Formula  Space group  Case  Method  Remark  Result
PtCoSi4  R-3m  -  AM05  -  average DOS within approximately ±0.4 eV of the Fermi level 0.225 states/eV per atom
MnFe2Al4  R-3m  pressure: 15 GPa  DFT (LDA)  doubtful  average DOS within approximately ±0.4 eV of the Fermi level 0.493 states/eV per atom; largest on-site spin moment 2.465 μB
MnAlSn  P4/nmm  ↑↑ spin arrangement  hybrid DFT (HSE06)  -  average DOS within approximately ±0.4 eV of the Fermi level 0.320 states/eV per atom; spin polarization near the Fermi level -35.69 %; largest on-site spin moment 3.475 μB
Zr2Pt2Te3Se5  Pm  -  hybrid DFT (HSE06)  -  average DOS within approximately ±0.4 eV of the Fermi level 0.104 states/eV per atom
Zr4S2Se5Te  P3m1  +1.5% biaxial strain in the (0001) plane  r2SCAN+rVV10  doubtful  average DOS within approximately ±0.4 eV of the Fermi level 0.214 states/eV per atom
Y3Sc2SiTe5  C2/m  +1.6% biaxial strain in the (010) plane, other dimensions held  hybrid DFT (HSE06)  -  average DOS within approximately ±0.4 eV of the Fermi level 0.269 states/eV per atom; E(ε) − E(0) 6.345 meV atom⁻¹; average in-plane stress (tensile positive) 2.061 GPa
NpH3  P-3m1  (0001) in-plane biaxial strain of +2.4%  DFT (PBEsol)  -  average DOS within approximately ±0.4 eV of the Fermi level 1.160 states/eV per atom; average in-plane stress (tensile positive) 4.678 GPa
Lu3TiO  Pm-3m  -  DFT (PBEsol)  -  average DOS within approximately ±0.4 eV of the Fermi level 1.140 states/eV per atom; spin polarization near the Fermi level 3.01 %; highest Γ-point phonon frequency of the simulation cell 376.9 cm-1; largest on-site spin moment 0.841 μB